Simulation summary

Compound, Symmetry, Case, Theory, Remark, Result
NbMoS₄, No. 160, P = 4.5 GPa, OFR2, "doubtful: the average over energy may be far from the value at the Fermi level itself, and can even change the other way", DOS within ~0.2 eV of E_F 0.428 states/eV per atom
A15 Nb₃Au, -, [001] axis strained uniaxially by +1.5%, PBEsol, -, DOS within ~0.2 eV of E_F 1.443 states/eV per atom; strain energy 3.342 meV per atom; σ_uniaxial (tensile > 0) 4.452 GPa
Ru₂RhAl, No. 123, -, rSCAN, -, DOS within ~0.2 eV of E_F 1.183 states/eV per atom; average electron speed at the Fermi level 3.164 10⁵ m/s
SrCu2GeSb2, P-3m1, +1% biaxial strain in the (0001) plane, r2SCAN, -, DOS within ~0.2 eV of E_F 0.107 states/eV per atom; strain energy 1.518 meV per atom; average in-plane stress (tensile positive) 1.046 GPa
Ti₃Co₅Al₂, No. 123, "biaxially strained by +2.4% in the (001) plane, cell otherwise fixed", PBEsol, -, DOS within ~0.2 eV of E_F 0.738 states/eV per atom; spin polarisation near the Fermi level 22.39 %; largest single-site spin moment (m_max) 0.973 μ_B; E_MAE (easy axis > 0) -0.001 meV per atom; MAE per unit volume (positive for easy-axis anisotropy) -0.014 MJ/m³; orbital moment m_orb of the most strongly magnetic element 0.021 μ_B
NbCoSe2, P-4m2, +3.6% biaxial strain in the (001) plane, HSE06, -, DOS within ~0.2 eV of E_F 0.356 states/eV per atom; spin polarisation near the Fermi level 21.74 %; largest single-site spin moment (m_max) 1.906 μ_B
MgLuPd₄In₂, No. 166, -, mBEEF, -, DOS within ~0.2 eV of E_F 0.351 states/eV per atom
Ca2Ni3As, R-3m, -, WC, -, DOS within ~0.2 eV of E_F 0.576 states/eV per atom
BaCo₂Ge, No. 194, P = 1.5 GPa, PBEsol+SOC, -, DOS within ~0.2 eV of E_F 1.327 states/eV per atom; largest single-site spin moment (m_max) 0.787 μ_B; magnitude of the largest atomic orbital magnetic moment 0.035 μ_B
Gd₂PtAl₄Si₂, No. 139, -, PBEsol, -, DOS within ~0.2 eV of E_F 0.423 states/eV per atom; spin polarisation near the Fermi level -20.44 %; largest single-site spin moment (m_max) 6.794 μ_B
PtV₂S₆, No. 12, P = 6 GPa, TASK, -, DOS within ~0.2 eV of E_F 0.148 states/eV per atom
Nb₂CSb MAX phase, -, -, HISS, -, DOS within ~0.2 eV of E_F 0.362 states/eV per atom
Hf4Ga2S, C2/m, -, mBEEF, -, DOS within ~0.2 eV of E_F 0.587 states/eV per atom
TiTe₃, No. 123, +2% (110) biaxial strain, HSE06, -, DOS within ~0.2 eV of E_F 0.288 states/eV per atom; spin polarisation near the Fermi level 22.17 %; largest single-site spin moment (m_max) 1.630 μ_B
LiMoPO, No. 51, -2.4% (100) biaxial strain, r2SCAN, "doubtful: the k-mesh, or the interpolation on it, may be too coarse", DOS within ~0.2 eV of E_F 0.581 states/eV per atom
Au₅NiBi, No. 123, -, PBEsol, -, DOS within ~0.2 eV of E_F 0.527 states/eV per atom
Nd₃GeN, No. 221, -, PBEsol, -, DOS within ~0.2 eV of E_F 5.025 states/eV per atom; spin polarisation near the Fermi level 96.56 %; largest single-site spin moment (m_max) 3.178 μ_B
CrAu5, Cmmm, -, AM05, -, DOS within ~0.2 eV of E_F 0.434 states/eV per atom; spin polarisation near the Fermi level 5.26 %; largest single-site spin moment (m_max) 3.574 μ_B
Zr₃PdNiCuAl₃, No. 174, "biaxially strained by +1.5% in the (112̄0) plane, cell otherwise fixed", PBEsol, -, DOS within ~0.2 eV of E_F 0.632 states/eV per atom; strain energy 7.220 meV per atom; average in-plane stress (tensile positive) 4.467 GPa
V₆PdGa, No. 200, with the lattice vectors of Cr₆PdGa, r2SCAN, "doubtful: a missing or small moment may come from starting with too little spin, or none", DOS within ~0.2 eV of E_F 1.474 states/eV per atom
Ga₄SeTe₅, No. 44, -, r2SCAN, -, DOS within ~0.2 eV of E_F 0.442 states/eV per atom
RhPd3, Pmmn, -, PBEsol+SOC, doubtful, DOS within ~0.2 eV of E_F 2.287 states/eV per atom; largest single-site spin moment (m_max) 0.003 μ_B
RuNi3Cu4, Cmm2, -, r2SCAN, -, DOS within ~0.2 eV of E_F 0.923 states/eV per atom; spin polarisation near the Fermi level -49.05 %; largest single-site spin moment (m_max) 1.048 μ_B
δ-TaN, -, P = 7.5 GPa, OFR2, -, DOS within ~0.2 eV of E_F 0.404 states/eV per atom; average electron speed at the Fermi level 9.993 10⁵ m/s
Pt2Co2GeSi3, Pm, +5.4% shear strain between [001] and [010], r2SCAN+rVV10, -, DOS within ~0.2 eV of E_F 0.207 states/eV per atom
Co2HfSi2, I4/mmm, "+3% uniaxial strain along [110], other dimensions held", r2SCAN+rVV10, -, DOS within ~0.2 eV of E_F 0.515 states/eV per atom
GdCoPbSi₂, No. 39, -, r2SCAN, -, DOS within ~0.2 eV of E_F 0.393 states/eV per atom; spin polarisation near the Fermi level -0.13 %; largest single-site spin moment (m_max) 6.795 μ_B
NiGe₃S₂Te₂, No. 166, with the lattice vectors of SnGe₃S₂Te₂, r2SCAN, -, DOS within ~0.2 eV of E_F 0.212 states/eV per atom; spin polarisation near the Fermi level -93.79 %; largest single-site spin moment (m_max) 1.430 μ_B
Zr₈OsRu, No. 2, [001] axis strained uniaxially by -0.8%, PBEsol, -, DOS within ~0.2 eV of E_F 1.053 states/eV per atom; strain energy 0.667 meV per atom; σ_uniaxial (tensile > 0) -1.431 GPa
TaWCo₃Cu, No. 160, -, HSE06, -, DOS within ~0.2 eV of E_F 0.577 states/eV per atom; spin polarisation near the Fermi level -19.94 %; largest single-site spin moment (m_max) 2.170 μ_B
Sr2NiAuAl4, Amm2, -, MGGAC, -, DOS within ~0.2 eV of E_F 0.425 states/eV per atom
Hf₂Ta₃Sb₄, No. 8, -, WC, -, DOS within ~0.2 eV of E_F 0.591 states/eV per atom